Lu2Mo2O7 (space group I41/a, tetragonal) by a test of r2SCAN+U's magnetic order (no splitting calculated) => mean altermagnetic spin-splitting energy calculated with the HSE06 hybrid functional 0.000 eV
LiLa2MoO6 (space group P21/c) by a test of r2SCAN+U's magnetic order (no splitting calculated) => mean altermagnetic spin-splitting energy calculated with the HSE06 hybrid functional 0.000 eV
CuMg2O3 (space group C2/c) by a study of an altermagnet's splitting in HSE06 (with r2SCAN's k-mesh correction) (remark: from a coarse k-mesh) => mean altermagnetic spin-splitting energy calculated with the HSE06 hybrid functional 0.091 eV
Tl2MnGeTe4 (space group I-42m, tetragonal) by a test of r2SCAN+rVV10's magnetic order (no splitting calculated) => mean altermagnetic spin-splitting energy calculated with the HSE06 hybrid functional 0.000 eV